Q: What does derived from G₀W₀@r²SCAN give for InAlSb2 (space group R3m) (start: r²SCAN)?
A: The calculated absolute offset of the G₀W₀ energy gap E_g from 0.95 eV is 0.35 eV.

Task: estimate the derived from G₀W₀@r²SCAN result for Janus SnSeS (space group P3m1, No. 156).
Answer: calculated absolute offset of the G₀W₀ energy gap E_g from 0.95 eV 0.86 eV